Relaxed structures from a DFT study of In on Si's site next to interstitial C in Si (Fd-3m)

They can include metastable forms and reference structures, such as a clean host or a free molecule. Learned potentials proposed many of the starting structures, and made any amorphous part.

A periodic cell (CInSi215, charge -1), relaxed in HSE06:
217
Lattice="16.3327 0 0 0 0 16.3327 0 -16.3327 0" pbc="T T T"
Si 0.676 -15.66 0.692
Si 6.143 -15.655 0.698
Si 11.572 -15.655 0.68
Si 3.41 -12.926 0.692
Si 8.88 -12.92 0.694
Si 14.289 -12.931 0.682
Si 0.682 -10.206 0.682
Si 6.139 -10.178 0.698
Si 11.57 -10.205 0.67
Si 3.405 -7.489 0.68
Si 8.848 -7.482 0.68
Si 14.288 -7.487 0.67
Si 0.671 -4.797 0.694
Si 6.127 -4.769 0.677
Si 11.565 -4.765 0.68
Si 3.406 -2.06 0.698
Si 14.26 -2.056 0.698
Si 8.852 -2.044 0.677
Si 4.773 -14.29 2.045
Si 10.217 -14.291 2.037
Si 15.648 -14.291 2.043
Si 2.042 -11.565 2.043
Si 7.504 -11.557 2.036
Si 12.923 -11.567 2.033
Si 4.772 -8.825 2.043
Si 10.21 -8.846 2.038
Si 15.65 -8.84 2.033
Si 2.041 -6.134 2.037
Si 7.487 -6.123 2.043
Si 12.929 -6.127 2.038
Si 10.206 -3.404 2.043
Si 15.64 -3.421 2.036
Si 2.041 -0.69 2.045
Si 12.908 -0.689 2.043
Si 4.77 -3.417 2.05
Si 7.5 -0.687 2.05
Si 3.402 -15.651 3.396
Si 8.865 -15.651 3.398
Si 14.266 -15.655 3.379
Si 0.677 -12.927 3.399
Si 6.14 -12.918 3.386
Si 11.55 -12.923 3.387
Si 3.405 -10.183 3.379
Si 8.85 -10.199 3.409
Si 14.283 -10.199 3.385
Si 0.673 -7.467 3.387
Si 6.126 -7.477 3.411
Si 11.567 -7.484 3.401
Si 3.401 -4.782 3.397
Si 8.844 -4.761 3.405
Si 14.282 -4.767 3.409
Si 0.668 -2.057 3.386
Si 6.132 -2.049 3.402
Si 11.56 -2.043 3.411
Si 7.505 -14.282 4.74
Si 12.889 -14.294 4.723
Si 15.639 -11.556 4.739
Si 4.776 -11.537 4.718
Si 2.044 -8.806 4.723
Si 2.033 -3.422 4.74
Si 4.766 -0.683 4.746
Si 15.62 -0.693 4.718
Si 2.041 -14.29 4.755
Si 10.206 -11.565 4.768
Si 7.487 -8.839 4.771
Si 12.928 -8.845 4.76
Si 4.762 -6.129 4.771
Si 10.205 -6.122 4.763
Si 15.648 -6.123 4.768
Si 7.486 -3.403 4.773
Si 12.922 -3.404 4.771
Si 10.212 -0.679 4.772
Si 14.225 -12.917 6.047
Si 0.668 -10.142 6.047
Si 0.627 -15.665 6.063
Si 6.152 -15.652 6.079
Si 11.572 -15.65 6.133
Si 3.415 -12.877 6.063
Si 8.848 -12.929 6.129
Si 6.124 -10.206 6.123
Si 11.566 -10.2 6.127
Si 3.401 -7.489 6.133
Si 8.844 -7.475 6.131
Si 14.283 -7.483 6.127
Si 0.68 -4.765 6.129
Si 6.117 -4.766 6.125
Si 11.558 -4.761 6.131
Si 3.402 -2.069 6.079
Si 8.849 -2.034 6.125
Si 14.289 -2.041 6.123
Si 15.567 -14.275 7.372
Si 4.818 -14.235 7.384
Si 2.025 -11.483 7.372
Si 1.985 -0.735 7.383
Si 10.206 -14.292 7.494
Si 7.481 -11.57 7.492
Si 12.929 -11.569 7.473
Si 4.759 -8.861 7.497
Si 10.204 -8.84 7.485
Si 15.652 -8.846 7.473
Si 2.042 -6.123 7.494
Si 7.48 -6.117 7.492
Si 12.922 -6.121 7.485
Si 4.759 -3.4 7.472
Si 10.2 -3.397 7.492
Si 15.653 -3.398 7.492
Si 7.483 -0.676 7.472
Si 12.944 -0.676 7.497
Si 3.057 -15.307 8.448
Si 0.674 -12.924 8.587
Si 14.317 -15.632 8.841
Si 11.578 -12.929 8.846
Si 3.383 -10.234 8.841
Si 8.85 -10.206 8.846
Si 14.33 -10.247 8.838
Si 0.679 -7.495 8.846
Si 6.121 -7.488 8.849
Si 11.571 -7.488 8.848
Si 14.289 -4.767 8.846
Si 6.049 -1.966 8.8
Si 11.571 -2.038 8.849
Si 8.835 -15.649 8.854
Si 6.127 -12.941 8.854
Si 3.399 -4.752 8.853
Si 8.817 -4.734 8.859
Si 0.691 -2.044 8.854
C 1.88 -14.13 9.082
Si 7.518 -14.258 10.235
Si 12.942 -14.294 10.205
Si 4.744 -11.605 10.212
Si 10.231 -11.551 10.207
Si 15.731 -11.648 10.153
Si 2.045 -8.859 10.205
Si 7.482 -8.853 10.21
Si 12.952 -8.869 10.189
Si 4.761 -6.122 10.207
Si 10.198 -6.115 10.201
Si 15.634 -6.148 10.207
Si 2.008 -3.435 10.235
Si 12.936 -3.399 10.21
Si 7.422 -3.339 10.183
Si 10.205 -0.678 10.207
Si 15.689 -0.66 10.212
In 4.499 -0.416 10.25
Si 2.358 -14.608 10.701
Si 11.575 -15.652 11.565
Si 14.338 -12.954 11.551
Si 8.88 -12.901 11.569
Si 0.704 -10.255 11.551
Si 6.116 -10.227 11.561
Si 11.597 -10.208 11.564
Si 3.403 -7.492 11.565
Si 8.849 -7.486 11.565
Si 14.291 -7.514 11.564
Si 0.652 -4.798 11.569
Si 11.569 -4.766 11.565
Si 6.115 -4.746 11.563
Si 8.829 -2.032 11.563
Si 14.31 -2.033 11.561
Si 6.206 -15.535 11.683
Si 3.286 -2.124 11.683
Si 0.686 -15.806 11.766
Si 3.556 -12.935 11.766
Si 10.218 -14.29 12.929
Si 7.495 -11.567 12.938
Si 12.963 -11.586 12.911
Si 4.766 -8.853 12.925
Si 15.669 -8.88 12.911
Si 10.222 -8.847 12.92
Si 2.041 -6.134 12.929
Si 7.485 -6.116 12.916
Si 12.93 -6.139 12.92
Si 10.199 -3.402 12.916
Si 15.65 -3.412 12.937
Si 12.936 -0.683 12.925
Si 15.664 -14.306 12.968
Si 2.056 -11.581 12.968
Si 4.748 -3.423 12.954
Si 7.506 -0.665 12.954
Si 4.891 -14.262 13.117
Si 2.013 -0.808 13.117
Si 3.424 -15.673 14.336
Si 8.871 -15.653 14.309
Si 14.286 -15.664 14.308
Si 0.691 -12.941 14.32
Si 11.588 -12.932 14.279
Si 3.414 -10.203 14.308
Si 8.858 -10.2 14.282
Si 14.301 -10.218 14.284
Si 0.682 -7.505 14.279
Si 6.129 -7.485 14.28
Si 11.57 -7.487 14.288
Si 3.404 -4.788 14.309
Si 8.846 -4.763 14.286
Si 14.283 -4.775 14.282
Si 6.123 -2.04 14.289
Si 11.568 -2.046 14.28
Si 6.199 -12.88 14.412
Si 0.631 -2.116 14.412
Si 10.221 -11.568 15.637
Si 12.934 -8.851 15.641
Si 7.495 -8.839 15.643
Si 10.207 -6.124 15.649
Si 15.651 -6.138 15.637
Si 7.485 -3.402 15.648
Si 12.922 -3.412 15.643
Si 2.054 -14.303 15.674
Si 7.536 -14.294 15.7
Si 12.93 -14.294 15.656
Si 15.654 -11.571 15.659
Si 4.777 -11.537 15.697
Si 2.045 -8.847 15.656
Si 4.767 -6.14 15.656
Si 2.044 -3.453 15.7
Si 4.78 -0.697 15.685
Si 10.223 -0.684 15.656
Si 15.62 -0.694 15.697
